DFT results

Task: estimate the r²SCAN+SOC result for La$_{3}$Y$_{3}$Zn$_{3}$Mg$_{2}$Al (No. 44).
Answer: formation energy -0.26 eV atom⁻¹